Computed values

compound; symmetry; case; theory; remark; result
alpha-quartz SiO2; P3221; Al on Si's site next to a vacancy of O, in its lowest form at each charge; HSE06; "energies and stresses disagree on it; not checked against measurements"; "relaxation volume (charge -1, Fermi level at the valence band top) 4.9 Å³; relaxation volume (charge -1, Fermi level at the conduction band bottom) -12.0 Å³"
amorphous In-Ga oxide (In:Ga = 1:1); -; Ga atom (bonded to 5 O at 1.82 to 2.22 Å), defect-free, quenched sample 2; r2SCAN; "such values missed their lab check; a learned potential made the glass; the sign means little, as η is near 1"; "quadrupole coupling C_Q of ⁷¹Ga -23.0 MHz; field-gradient asymmetry η 0.94"
scandium trialuminide; Pm-3m, cubic; missing Al atom; r2SCAN + dilute-defect thermodynamics; not checked against measurements; effective formation energy at low temperature (stoichiometric crystal) 1.24 eV
monoclinic (P21/c) HfO2 with uncompensated vacancies on 1.56% of the O sites; -; clamped to the polar phase's (111) plane at 0% biaxial strain, in its own lowest orientation, Hf32O63 cell; r2SCAN+rVV10; the monoclinic phase is strongly distorted; "effective coordination number of Hf 6.2; mean bond length of Hf 2.113 Å; effective coordination number of O 3.2; mean bond length of O 2.117 Å"
β-Si₃N₄(0001) (6.0 NH₂/nm², 6.0 NH/nm²); -; "S atom (in CH3O3S, which has no bond to the surface; bonded to 3 O and C; accepting an H bond from N) of reacted MeSO3H (split into CH3O3S (with no bond to the surface) and H (on N)), coverage 0.67 per nm²"; r2SCAN ΔSCF on r2SCAN+rVV10 geometries; "its lab check passed, but had no case like this; other products may be lower"; core-level S 2p3/2 binding energy (from the vacuum level of the adsorbate-free surface, calibrated to one measured line) 171.76 eV
amorphous indium-gallium oxide (1:5 In:Ga); -; "O atom (bonded to 2 In and 2 Ga; 3.64 Å from the defect) at an O vacancy (charge 0; the missing O was bonded to 3 Ga; nearest metals Ga at 1.5 Å, Ga at 1.6 Å, Ga at 2.3 Å, In at 3.1 Å and Ga at 3.4 Å)"; r2SCAN; "not checked against measurements; a learned potential made the glass; with the core hole its sign may differ"; "initial-state O 1s binding-energy shift (relative to its element's mean in the defect-free film) 0.05 eV; initial-state O 1s binding-energy shift (relative to the same atom without the defect) -0.03 eV"
copper dialuminide; I4/mcm, tetragonal; free-standing [100] nanowire (d = 1.48 nm), 72 atoms per repeat, as Al48Cu24, 300 K, current along the wire; RPBE on rescaled r2SCAN geometries; "not checked against measurements; partly reconstructed from the ideal cut; the k-mesh may miscount a channel"; "ballistic conductance 12.0 G₀; ballistic conductance per cross-sectional area 0.518 ×10¹⁵ S/m²; ratio to the bulk's ballistic conductance per area 0.549; ratio to the bulk's conductivity (at the same constant relaxation time) 0.319"
a-In–Ga–Zn–O with cation ratio In:Ga:Zn = 1:2:1; -; "O atom (bonded to 2 In and 1 Ga; 3.93 Å from the defect) at interstitial H (charge -1; as a hydroxyl; nearest metals Ga at 2.3 Å, In at 2.5 Å, Ga at 2.6 Å, In at 2.8 Å and Ga at 2.9 Å)"; HSE06 on r2SCAN geometries; "such values missed their lab check; a learned potential made the glass; it may ionize in a larger cell; metals trap two of the electrons, and in HSE06 such forms are almost never as stable as charge +1; includes a lasting rearrangement of the glass"; quadrupole coupling C_Q of ¹⁷O 4.75 MHz